DFT results

crystal & symmetry & system & functional & remark & result \\
\hline
rhombohedral silver tantalate & No. 167 & - & r²SCAN & - & ab-plane effective electron mass 0.51 mₑ; electron effective mass m$_{e}$* along the c direction 0.47 mₑ \\
triclinic Mn$_{3}$Fe$_{2}$Ti(PO$_{4}$)$_{6}$ & No. 1 & - & r2SCAN+U shifted to the HSE06 gap & - & calculated absorption onset relative to the band gap 1.11 eV; lowest photon energy with direct absorption coefficient α$_{dir}$ ≥ 10 μm⁻¹ 2.41 eV; linear absorption coefficient (direct transitions, 589 nm) 0.00 per μm; maximum theoretical PV efficiency for a 0.5-micrometer-thick absorber (direct absorption only) 6.8 % \\
monoclinic C$_{14}$H$_{14}$CoN$_{8}$O$_{2}$ & No. 14 & - & r2SCAN+rVV10 & - & nitrogen 2p occupation number per atom 3.2; occupied N 2p band centre relative to the VBM -5.38 eV; hydrogen 1s occupation number per atom 0.6; occupied H 1s band centre relative to the VBM -6.31 eV \\
C4H14CdCl2N2O5S & P21 & - & r2SCAN+rVV10 & - & mean Cl Bader volume 30.8 Å^3 \\
orthorhombic TiS$_{5}$ & No. 63 & - & r2SCAN+rVV10 & - & electric field gradient V$_{zz}$ at Ti -1.64 ×10²¹ V/m²; η of the EFG at Ti 0.47; unsigned quadrupole coupling constant (QCC) of Ti 9.81 MHz; frequency of the uppermost Ti NQR line 2.05 MHz \\
orthorhombic Ru$_{5}$RhAl$_{6}$ & No. 65 & - & r²SCAN & metallic, and in good metals electrons carry most of the heat & ratio of bulk modulus to shear modulus 1.84; longitudinal sound velocity v$_{L}$ 6.88 km/s; S-wave velocity V$_{S}$ 3.86 km/s; mean sound velocity v$_{m}$ 4.30 km/s; Debye temperature T$_{D}$ 541 K; κ$_{min}$ 1.5 W/mK \\
orthorhombic SrCrN$_{2}$ & No. 64 & - & r²SCAN & - & bare plasma frequency ω$_{pl}$ 1.10 eV; square root of the mean-square Fermi velocity 2.29 ×10⁵ m/s; resistivity–mean free path product (ρλ) 104 ×10⁻¹⁶ Ω m²; smallest intraband plasma frequency 0.42 eV; maximum plasma energy ħω_p 1.81 eV; ρλ along the most favorable axis 42.3 ×10⁻¹⁶ Ω m² \\
tetragonal La$_{2}$PdAu$_{3}$Zn$_{4}$ & No. 115 & - & r²SCAN & - & spectral width of the hyperbolic regime 0.00 eV; avg. Im ε$_{inter}$ for λ from 800 to 2500 nm 45 \\
tetragonal ZrFeAl$_{5}$ & No. 123 & - & r²SCAN & metallic, and in good metals electrons carry most of the heat & ratio of bulk modulus to shear modulus 1.32; longitudinal sound velocity v$_{L}$ 7.28 km/s; S-wave velocity V$_{S}$ 4.47 km/s; mean sound velocity v$_{m}$ 4.93 km/s; Debye temperature T$_{D}$ 580 K; κ$_{min}$ 1.4 W/mK \\
monoclinic LaMg$_{3}$Zn & No. 11 & - & r²SCAN & - & ε$_{2}$^inter(3 eV) 9.4; ε$_{2}$^inter(5 eV) 2.9 \\
rhombohedral Zr$_{2}$IrAl$_{3}$ & No. 166 & Mössbauer signal from 193Ir nuclei & r²SCAN & - & Ir IS vs. Ir metal 0.61 mm/s \\
tetragonal Ba$_{2}$Mg$_{4}$AuGe$_{3}$ & No. 115 & - & r²SCAN & - & ε$_{2}$^inter(3 eV) 17; ε$_{2}$^inter(5 eV) 5.5 \\
NpOsSi & Pnma & - & r²SCAN & - & absolute local spin moment on Np including SOC 3.00 μB \\
RbLiB2Br8 & R-3 & - & r2SCAN+rVV10 & - & electric field gradient V$_{zz}$ at Rb 0.46 ×10²¹ V/m²; η of the EFG at Rb 0.00; unsigned quadrupole coupling constant (QCC) of Rb 1.48 MHz; frequency of the uppermost Rb NQR line 0.738 MHz; electric field gradient V$_{zz}$ at Li -0.008 ×10²¹ V/m²; η of the EFG at Li 0.00 \\
orthorhombic Mn$_{3}$Fe$_{2}$O$_{8}$ & No. 31 & - & r2SCAN+U & - & net magnetization 0.086 T \\
triclinic C$_{10}$H$_{8}$N$_{2}$O$_{4}$S & No. 2 & - & r2SCAN+rVV10 & - & average Bader charge of C 0.21 e; average Bader charge of H 0.25 e; average Bader charge of O -1.39 e; average Bader charge of N -1.27 e; average Bader charge of S 4.03 e \\